First-principles data

Formula & Space group & System & Method & Remark & Result \\
\hline
gold & - & (110) surface, 5.7 Å slab & LDA & - & density of states within about 0.2 eV of the Fermi energy 0.346 states/eV per atom \\
VPtSi & F-43m & neutral V vacancy, 24-atom cell & r²SCAN & doubtful & average outward displacement of the defect's nearest neighbors 0.107 angstrom; maximum displacement of a host atom from its unrelaxed position 0.107 angstrom \\
AsBaCdF & No. 129 & Cu$_\text{Cd}$ defect, 1/8 substitution & PBE & - & energy of substitution 0.87 eV \\
manganese(II) selenite & No. 62 & (100) surface, 12.0 Å slab & HSE06 & not the ground state & highest spin magnetic moment among all atomic sites 4.604 Bohr magnetons \\